DFT results

Intact adsorbed AsH3 on amorphous HfO2 with 6.7 OH groups/nm² (coverage 0.84 per nm²) was studied in r2SCAN on r2SCAN+rVV10 geometries (remark: one small patch, and a learned potential made the glass), where its vacuum level with the adsorbate relative to that of the adsorbate-free surface equals -0.12 eV.
Within r2SCAN on r2SCAN+rVV10 geometries, the adsorbed product of the step O-H* + GaEt3 → O-GaEt2* + C2H6 on α-cristobalite SiO2(101) with 4.9 single silanols per nm² (coverage 0.61 per nm²) (remark: the product may have lower forms) is found to have a vacuum level with the adsorbate relative to that of the adsorbate-free surface of -0.12 eV.
Within r2SCAN on r2SCAN+rVV10 geometries, reacted CF3COOH (inserted into a surface Si-Si bond) on H-terminated Si(100)-(2×1) (one H per dimer atom) (coverage 0.85 per nm²) (remark: other products may be lower) is found to have a vacuum level with the adsorbate relative to that of the adsorbate-free surface of 0.13 eV.
Within r2SCAN on r2SCAN+rVV10 geometries, intact adsorbed N2O on non-crystalline Al2O3 carrying 7.2 fluorine atoms per nm² of surface (coverage 0.90 per nm²) (remark: one small patch, and a learned potential made the glass; the surface is metastable, as it has a lower form) is found to have a vacuum level with the adsorbate relative to that of the adsorbate-free surface of -0.59 eV.
Within r2SCAN on r2SCAN+rVV10 geometries, the adsorbed product of the step N-AlMeCl* + NH3 → N-AlCl(NH2)* + CH4 (earlier: AlMe2Cl monomer binds at N-H and loses Me as CH4) on (0001) surface of β-Si3N4 with NH2 and NH coverages of 6.0 and 6.0 nm⁻² (coverage 0.67 per nm²) (remark: the product may have lower forms) is found to have a vacuum level with the adsorbate relative to that of the adsorbate-free surface of 0.61 eV.